Calculated properties

Zn2SnO4 (P4122) with Al on 12.5% of the Zn sites (3.1×10²¹ cm⁻³), periodic array of neutral dopants, site beside 6 O, at the undoped r2SCAN lattice, site symmetry 2 by r²SCAN (remark: not checked against measurements) => average bond length around Al 1.955 angstrom, shortest Al nearest-neighbor distance 1.918 angstrom, d$_{max}$(Al–NN) 2.026 angstrom, displacement Δr of Al relative to the host lattice site 0.06 angstrom, average first-nearest-neighbor (1NN) distance at the host site prior to substitution 2.123 angstrom